Computed values

At the DD-RSH-CAM level, a substitutional Fe impurity at the Mg site in Mg3CdTe4 [P-43m] (alloy with an ordered atomic arrangement) shows a Fe–Te nearest-neighbour bond length for charge +1 of 2.68 Å, a Fe displacement from the ideal lattice site, charge state +1 of 0.01 Å, a Fe–Te nearest-neighbour bond length for charge 0 of 2.76 Å and a Fe displacement from the ideal lattice site, charge state 0 of 0.01 Å.